Simulation summary

TiSc2SiO7 (Cm, No. 8) | PBEsol (remark: doubtful) | CBM effective mass: 3.32 m_0